First-principles data

RPBE gives a 5-atom Ir cluster on bare TiN(100) (unreacted with the surface) (remark: the same calculation in r2SCAN+rVV10 missed its lab check; a larger cell may hold a lower, longer shape) an energy of the heaped or upright form less the flat-lying form of -0.97 eV.
rev-vdW-DF2 predicts that a 2-atom Ti cluster on single-layer hexagonal BN (adsorption only, no surface reaction) (remark: the same calculation in r2SCAN+rVV10 missed its lab check) has an energy of the heaped or upright form less the flat-lying form of 1.03 eV.
rev-vdW-DF2 predicts that Cu5 adsorbed on single-layer 1T-PtSe2 (adsorption only, no surface reaction) (remark: the same calculation in r2SCAN+rVV10 missed its lab check; the flat form isn't level) has an energy of the heaped or upright form less the flat-lying form of 0.04 eV.
PBEsol predicts that the Au_6 cluster on α-Al2O3(0001) hydroxylated with 15.3 bridging OH per nm² (adsorption only, no surface reaction) (remark: the same calculation in r2SCAN+rVV10 missed its lab check; a larger cell may hold a lower, longer shape; the flat form isn't level) has an energy of the heaped or upright form less the flat-lying form of -0.20 eV.
RPBE predicts that Au_3 on Ru(0001)-(2×2)-O (0.25 ML, hcp sites) (adsorption only, no surface reaction) (remark: the same calculation in r2SCAN+rVV10 missed its lab check) has an energy of the heaped or upright form less the flat-lying form of 0.14 eV.
PBEsol predicts that a 6-atom Ru cluster on bare GaN(10-10) (unreacted with the surface) (remark: the same calculation in r2SCAN+rVV10 missed its lab check; a larger cell may hold a lower, longer shape; the flat form isn't level) has an energy of the heaped or upright form less the flat-lying form of 0.26 eV.
r2SCAN+rVV10 predicts that a 6-atom palladium nucleus on the surface of monolayer MoS2 (adsorption only, no surface reaction) (remark: this method missed its lab check) has an energy of the heaped or upright form less the flat-lying form of 0.09 eV.
PBEsol gives a 4-atom Mo cluster on Pt(111) (unreacted with the surface) (remark: the same calculation in r2SCAN+rVV10 missed its lab check) an energy of the heaped or upright form less the flat-lying form of 1.52 eV.
r2SCAN+rVV10 predicts that Sn_3 supported on bare W2N(001) with the tetragonal β-Mo2N structure (adsorption only, no surface reaction) (remark: this method missed its lab check; the program warned about an electronic state; the slab's magnetism may be an artefact; the surface is metastable, as it has a lower form) has an energy of the heaped or upright form less the flat-lying form of 6.13 eV.
r2SCAN+rVV10 predicts that Mo_5 cluster adsorbed on W(110) (adsorption only, no surface reaction) (remark: this method missed its lab check) has an energy of the heaped or upright form less the flat-lying form of 1.90 eV.
r2SCAN+rVV10 predicts that Ir_4 on clean IrO2(110) (adsorption only, no surface reaction) (remark: this method missed its lab check; may include a change of the surface itself; the thin slab distorts) has an energy of the heaped or upright form less the flat-lying form of 0.79 eV.
rev-vdW-DF2 gives a 3-atom Ir cluster on α-cristobalite SiO2(101) with 4.9 F per nm² (unreacted with the surface) (remark: the same calculation in r2SCAN+rVV10 missed its lab check; rests on an intact structure that is metastable against reacting with the surface) an energy of the heaped or upright form less the flat-lying form of -0.47 eV.
r2SCAN+rVV10 predicts that a 3-atom Ti cluster on the bare, p(2×2)-reconstructed Si(100) surface with buckled dimers (adsorption only, no surface reaction) (remark: this method missed its lab check; may include a change of the surface itself; an atom lies within the surface; rests on an intact structure that is metastable against reacting with the surface; the flat form isn't level) has an energy of the heaped or upright form less the flat-lying form of 1.05 eV.
PBEsol gives a cluster of 3 Pt atoms on graphene (adsorption only, no surface reaction) (remark: the same calculation in r2SCAN+rVV10 missed its lab check) an energy of the heaped or upright form less the flat-lying form of -1.14 eV.
r2SCAN+rVV10 gives a 6-atom molybdenum nucleus on the surface of monolayer MoTe2 (adsorption only, no surface reaction) (remark: this method missed its lab check; rests on an intact structure that is metastable against reacting with the surface; the program warned about an electronic state) an energy of the heaped or upright form less the flat-lying form of -2.02 eV.
r2SCAN+rVV10 gives a 3-atom Ni cluster on bare NiAl(110) (unreacted with the surface) (remark: this method missed its lab check) an energy of the heaped or upright form less the flat-lying form of 1.98 eV.
PBEsol gives Mo_4 on clean RuAl(110) (adsorption only, no surface reaction) (remark: the same calculation in r2SCAN+rVV10 missed its lab check) an energy of the heaped or upright form less the flat-lying form of 1.53 eV.
r2SCAN+rVV10 predicts that Rh_6 on clean AlN(10-10) (adsorption only, no surface reaction) (remark: this method missed its lab check; a larger cell may hold a lower, longer shape; the flat form isn't level) has an energy of the heaped or upright form less the flat-lying form of 0.39 eV.
r2SCAN+rVV10 gives a 3-atom nickel nucleus on the surface of monolayer WSe2 (adsorption only, no surface reaction) (remark: this method missed its lab check; rests on an intact structure that is metastable against reacting with the surface; the flat form isn't level) an energy of the heaped or upright form less the flat-lying form of 0.52 eV.
RPBE predicts that Au_2 on clean ZrN(100) (adsorption only, no surface reaction) (remark: the same calculation in r2SCAN+rVV10 missed its lab check; the program warned about an electronic state) has an energy of the heaped or upright form less the flat-lying form of 1.26 eV.
RPBE predicts that a supported Cu_4 cluster on bare c-TaN(100) with a distorted substrate (adsorption only, no surface reaction) (remark: the same calculation in r2SCAN+rVV10 missed its lab check; a soft, vacancy-free slab, unlike the real crystal) has an energy of the heaped or upright form less the flat-lying form of 0.43 eV.
RPBE predicts that adsorbed Co cluster of size n = 4 on Co(0001) (adsorption only, no surface reaction) (remark: the same calculation in r2SCAN+rVV10 missed its lab check) has an energy of the heaped or upright form less the flat-lying form of 0.98 eV.
RPBE predicts that palladium cluster (n = 4) on a bare WC(0001) substrate with an tungsten-terminated surface (adsorption only, no surface reaction) (remark: the same calculation in r2SCAN+rVV10 missed its lab check; a larger cell may hold a lower, longer shape) has an energy of the heaped or upright form less the flat-lying form of 1.76 eV.
HSE06+D3(BJ)//r2SCAN+rVV10 gives W_6 cluster on the clean α-MoO3(010) surface (adsorption only, no surface reaction) (remark: the same calculation in r2SCAN+rVV10 missed its lab check; an atom lies within the surface; rests on an intact structure that is metastable against reacting with the surface; the program warned about an electronic state; the flat form may be barely stable, or a saddle; the flat form isn't level) an energy of the heaped or upright form less the flat-lying form of -2.80 eV.